DFT results

* CrNaRbO4 (P6_3, hexagonal): r2SCAN+rVV10 average volume per atom 17.9 Å3/atom